DFT results

Task: estimate the SG4 result for a (110)-oriented surface of NH4At (P-43m) (9.2 Å film).
Answer: valence band maximum below the vacuum level 4.72 eV

Task: estimate the LDA result for a (110)-oriented surface of CaBiO2I (Cmcm) (5.2 Å film).
Answer: valence band maximum below the vacuum level 5.49 eV

Task: estimate the r2SCAN result for a (100)-oriented surface of YCuS2 (Pnma) (13.3 Å film).
Answer: valence band maximum below the vacuum level 5.58 eV

Q: What does SG4 give for a (010)-oriented surface of HfGeN2O (Cc) (12.3 Å film)?
A: The valence band maximum below the vacuum level is 4.66 eV.

Task: estimate the r2SCAN+D3(BJ)-ATM result for a (100)-oriented surface of double perovskite Sr2CuOsO6 (5.3 Å film).
Answer: valence band maximum below the vacuum level 4.60 eV

Q: What does WC give for a (11-20)-oriented surface of Ga3BN3P (P3m1) (7.9 Å film)?
A: The valence band maximum below the vacuum level is 5.04 eV.

Task: estimate the LDA result for the (100) surface of Cd3Zn2S3Te2 (I-4m2) (6.3 Å film).
Answer: valence band maximum below the vacuum level 5.34 eV

Task: estimate the HSE06+D3 result for a freestanding sheet of Zr3TiS8 (R-3m) (2 layers).
Answer: valence band maximum below the vacuum level 6.88 eV

Task: estimate the r2SCAN result for the (11-20) surface of Cd4HgSTe4 (R3m) (9.0 Å film).
Answer: valence band maximum below the vacuum level 5.55 eV

Task: estimate the r2SCAN result for a (001)-oriented surface of SrYCuSe3 (P2_1/m) (8.7 Å film).
Answer: valence band maximum below the vacuum level 4.68 eV

Q: What does r2SCAN give for a (10-10)-oriented surface of CdZn2Se3 (P31m) (12.2 Å film)?
A: The valence band maximum below the vacuum level is 5.94 eV.

Task: estimate the LDA result for a (11-20)-oriented surface of K2Pb2AsSb (P3m1) (8.8 Å film).
Answer: valence band maximum below the vacuum level 2.99 eV

Task: estimate the r2SCAN result for the (11-20) surface of delafossite ScCuO2 (R-3m) (8.0 Å film).
Answer: valence band maximum below the vacuum level 4.15 eV

Q: What does optB88-vdW give for a (110)-oriented surface of ZrSnS4 (Imma) (10.3 Å film)?
A: The valence band maximum below the vacuum level is 6.20 eV.

Q: What does HSEsol give for a (100)-oriented surface of In4GaP5 (I-4m2) (8.2 Å film)?
A: The valence band maximum below the vacuum level is 5.66 eV.

Q: What does HISS give for a (110)-oriented surface of antifluorite Rb2O (19.0 Å film)?
A: The valence band maximum below the vacuum level is 3.05 eV.

Q: What does PBEsol give for the (100) surface of RbNa2TaSe4 (I-42m) (11.3 Å film)?
A: The valence band maximum below the vacuum level is 5.79 eV.

Q: What does HISS give for the (110) surface of Ba2CdAsBi (Cmc21) (13.7 Å film)?
A: The valence band maximum below the vacuum level is 2.89 eV.

Task: estimate the HSE06+D3 result for a freestanding sheet of Pt2S3Se (P2_1/m) (2 layers).
Answer: valence band maximum below the vacuum level 5.98 eV

Q: What does r2SCAN give for a freestanding sheet of SnGeSe2 (P2_1/m) (2 layers)?
A: The valence band maximum below the vacuum level is 4.81 eV.

Task: estimate the PBEsol result for the (100) surface of Be2Y2SiO7 (P-421m) (7.3 Å film).
Answer: valence band maximum below the vacuum level 5.79 eV

Q: What does r2SCAN give for a (100)-oriented surface of β-PbO2 (P4_2/mnm) (12.5 Å film)?
A: The valence band maximum below the vacuum level is 7.89 eV.

Q: What does HSEsol give for a (010)-oriented surface of MgZnSe2 (Pmc2_1) (7.1 Å film)?
A: The valence band maximum below the vacuum level is 6.60 eV.

Task: estimate the LDA result for a (010)-oriented surface of LiSrAs (Pnma) (11.2 Å film).
Answer: valence band maximum below the vacuum level 3.26 eV

Q: What does HSE06 give for a (11-20)-oriented surface of MgPbSnSe3 (P3m1) (6.2 Å film)?
A: The valence band maximum below the vacuum level is 4.86 eV.

Q: What does r2SCAN+D3(BJ) give for a (100)-oriented surface of MgSO4 (I-4) (5.2 Å film)?
A: The valence band maximum below the vacuum level is 8.55 eV.

Q: What does r2SCAN give for the (100) surface of Sr2CdSb2 (Cmc21) (4.7 Å film)?
A: The valence band maximum below the vacuum level is 3.96 eV.

Task: estimate the HSE12s result for a (100)-oriented surface of Ag2HgGeTe4 (I-42m) (9.5 Å film).
Answer: valence band maximum below the vacuum level 5.70 eV

Task: estimate the LDA result for the (010) surface of Zr2NiS4 (Cm) (5.5 Å film).
Answer: valence band maximum below the vacuum level 4.67 eV

Q: What does HSE06 give for a (110)-oriented surface of MgZnS2 (I-42d) (7.8 Å film)?
A: The valence band maximum below the vacuum level is 6.99 eV.

Q: What does sX-LDA give for a (010)-oriented surface of Al2Te3 (Cc) (19.0 Å film)?
A: The valence band maximum below the vacuum level is 5.55 eV.

Task: estimate the r2SCAN+D3(BJ) result for the (100) surface of BiBO3 (P21/c) (12.4 Å film).
Answer: valence band maximum below the vacuum level 5.94 eV